| Crystal | Symmetry | Case | Functional | Remark | Result |
|---|---|---|---|---|---|
| Ag3Au3Sn2 | Pmm2 | 1 + 1 superlattice | PBEsol | - | density of states within about 0.4 eV of the Fermi level 0.292 states/eV per atom |
| tetragonal CrMnTi | I4mm, #107 | - | SCAN | - | density of states within about 0.4 eV of the Fermi level 0.615 states/eV per atom |
| tetragonal Al2CIrNi4Ru | P4/mmm, #123 | 2:2 superlattice | LDA | - | density of states within about 0.4 eV of the Fermi level 0.653 states/eV per atom |
| tetragonal CoPt2 | I4/mmm, #139 | - | LDA | - | density of states within about 0.4 eV of the Fermi level 1.122 states/eV per atom; spin polarisation near the Fermi level -29.97 %; largest spin moment on one atom 1.891 μB; magnetocrystalline anisotropy (positive for an easy axis) -0.337 meV/atom; magnetocrystalline anisotropy per volume (positive for an easy axis) -4.045 MJ/m³; orbital moment of the most magnetic element 0.036 μB |
| NbCo2 | Fd-3m | - | PBEsol | - | density of states within about 0.4 eV of the Fermi level 1.510 states/eV per atom |
| AuCO3 | R-3c | - | rSCAN | - | density of states within about 0.4 eV of the Fermi level 0.508 states/eV per atom |
| fluorite-type CuAl2 | Fm-3m | - | MS2 | - | density of states within about 0.4 eV of the Fermi level 0.276 states/eV per atom |
| orthorhombic B3C2ErGd | Pmmm, #47 | 2:2 superlattice | HSE06 | - | density of states within about 0.4 eV of the Fermi level 0.220 states/eV per atom; spin polarisation near the Fermi level 6.94 %; largest spin moment on one atom 6.979 μB |
| ZnSnGePBi | P1 | - | BLYP | - | density of states within about 0.4 eV of the Fermi level 0.206 states/eV per atom |
| cubic Cu2Nb | Fd-3m, #227 | - | LDA | doubtful: a missing or small moment may come from starting with too little spin, or none | density of states within about 0.4 eV of the Fermi level 1.308 states/eV per atom; largest spin moment on one atom 0.000 μB |
| MgSnSe2 | P4/mmm | 1 + 1 superlattice | LDA | - | density of states within about 0.4 eV of the Fermi level 0.113 states/eV per atom |
| YCo3Ni2 | P6/mmm | - | r2SCAN | - | density of states within about 0.4 eV of the Fermi level 0.984 states/eV per atom; spin polarisation near the Fermi level -71.13 %; largest spin moment on one atom 1.743 μB |
| tetragonal AgAuTa6 | P4/mmm, #123 | 2:2 superlattice | r2SCAN | - | density of states within about 0.4 eV of the Fermi level 0.858 states/eV per atom |
| Zr6MnInBi | P-6 | - | r2SCAN | - | density of states within about 0.4 eV of the Fermi level 1.013 states/eV per atom |
| tetragonal FeNi2Pd | P4/mmm, #123 | - | AM05 | - | density of states within about 0.4 eV of the Fermi level 0.907 states/eV per atom; spin polarisation near the Fermi level -59.71 %; largest spin moment on one atom 2.939 μB |
| monoclinic AuCuNiSr | Pc, #7 | 2:2 superlattice | vdW-DF | doubtful: the average over energy may be far from the value at the Fermi level itself, and can even change the other way | density of states within about 0.4 eV of the Fermi level 0.551 states/eV per atom |